## TaMo3Fe8 [P3m1]
r2SCAN results
formation energy: 0.07 eV/atom